DFT results

* F-modified Mo(100) (10.1 F nm⁻² added to the bare surface), recoil ejection of Mo from the surface, Mo kicked along the outward surface normal with 9.609 eV, bonded by 9 Mo-Mo and 2 Mo-F bonds, 1.43 Å beneath the topmost atom, 0.79 nm² supercell, T = 0 K, single trajectory: r2SCAN molecular dynamics magnetic moment within the Mo's atomic spheres (at 13.73 fs) 1.37 μB, magnetic moment within the Mo's atomic spheres (at 26.35 fs) 2.57 μB, magnetic moment within the Mo's atomic spheres (at 43.23 fs) 3.68 μB, magnetic moment within the Mo's atomic spheres (at 61.49 fs) 4.01 μB, magnetic moment within the Mo's atomic spheres (at 77.41 fs) 4.14 μB, magnetic moment within the Mo's atomic spheres (at 97.03 fs) 4.25 μB
* Ru(dmpd)2 adsorbed on Ru(10-15) precovered with 5.9 CO per nm², 1.69 nm² cell, dmpd: 2,4-dimethylpentadienyl: rev-vdW-DF2 (remark: this method missed its lab check on clean surfaces; an adsorbed state may be short-lived; it binds differently on the clean surface) change in adsorption energy from the clean surface (positive if weaker) 1.15 eV
* α-cristobalite SiO2(101) slab bearing 4.9 single silanols (≡Si-OH) per square nanometer of surface, band of the C-C stretch of CH3 bonded to C (mixed with the rock of CH3 bonded to C; the 2nd highest in wavenumber of 3 such; one mode per cell) at the reacting site after the step O-H* + Mo(NtBu)2(NMe2)2 → O-Mo(NtBu)2(NMe2)* + HNMe2, 1.6 nm² per periodic cell: r2SCAN+rVV10 (remark: not checked against measurements; the product may have lower forms) infrared intensity (per cell, field normal to the surface) 0.2 km/mol
* HfO2 (Pca2_1), substitutional indium impurity at the hafnium site (InHf), charge +1, spin 1, about C1 symmetry, nucleus: Hf with 7 O at 2.03 to 2.18 Å, 3.16 Å from the atom with the most spin: HSE06 (remark: a lower, rearranged state exists; the electron may be partly the host's own; the isotropic part lacks core polarization) isotropic ¹⁷⁷Hf hyperfine coupling a -14.2 MHz, axial ¹⁷⁷Hf hyperfine coupling b (A∥ = a + 2b) 0.37 MHz
* product complex of the vapor-phase ligand redistribution HfH(CH3O)3 + SiH4 → HfH2(CH3O)2 + SiH3OCH3, spin singlet: ωB97M-V//ωB97X-D3(BJ) (remark: not checked against measurements) enthalpy at 298 K relative to the separated reactants 33.7 kJ/mol
* H-covered Si(110) surface, apart from the reacting sites, reaction Si2H6(g) → SiH3* + SiH3* (dissociative adsorption) at two top atoms that face each other across a trough (bare Si and bare Si), in-plane supercell area 1.25 nm²: transition-state theory on HSE06-D3(BJ)//r2SCAN+rVV10 (remark: r2SCAN+rVV10 missed its lab check on barriers; a barrierless path may exist) log10 of the rate constant of crossing the barrier in s⁻¹ (from the adsorbed state, 800 °C) 9.3, log10 of the rate constant of crossing the barrier in s⁻¹ (from the adsorbed state, 1000 °C) 9.6
* 3C-SiC (F-43m), B on C's site next to interstitial H, 3C polytype, charge 0, C2v symmetry, local vibrational mode: the 3rd highest of 3, in a phonon gap: r²SCAN (remark: its lab check passed, but had no case like this) isotope shift of the harmonic wavenumber (D in place of the defect's H) -19.2 cm-1, harmonic H/D wavenumber ratio (D in place of the defect's H) 1.027
* amorphous Ga-Zn oxide (Ga:Zn = 5:1), O atom (neighbours Ga at 1.86 Å (which has 4 O), Ga at 1.90 Å (5 O), Ga at 2.13 Å (5 O), Zn at 2.15 Å (3 O); 3.45 Å from the defect) at an O vacancy (charge 0; the missing O was bonded to 2 Ga and 1 Zn; nearest metals Zn at 1.6 Å, Ga at 1.7 Å, Ga at 1.7 Å, Ga at 3.2 Å and Ga at 3.7 Å), 1 eV broadening, energy scale calibrated to ZnO's measured peak: r2SCAN with half a core hole (remark: such values missed their lab check; a learned potential made the glass) onset of the O K-edge absorption (where the cross-section reaches 0.25 Mb) 532.25 eV, centroid of the O K-edge absorption (over 528 to 548 eV) 539.56 eV, peak energy of the O K-edge absorption (1st of 2 peaks) 535.2 eV, peak energy of the O K-edge absorption (2nd of 2 peaks) 541.3 eV